nickel monosilicide (NiSi) [No. 62], unsupported (010) film with a thickness of 1.17 nm, made, 7-atomic-layer slab, ordered F adsorption on the top side at a coverage of 3.5 × 10¹⁴ atoms/cm²; r2SCAN meta-GGA (remark: not checked against measurements); adsorption energy per F atom (against ½ F2, negative if bound, without zero-point energy): -4.46 eV
scandium trialuminide (Al<sub>3</sub>Sc) [No. 221], unsupported (100) film with a thickness of 1.02 nm, made, 5 atomic layers thick, Al-terminated top and bottom, top side covered with 6 ordered F adatoms per nm²; PBEsol on rescaled r²SCAN geometries (remark: not checked against measurements); adsorption energy per F atom (against ½ F2, negative if bound, without zero-point energy): -4.21 eV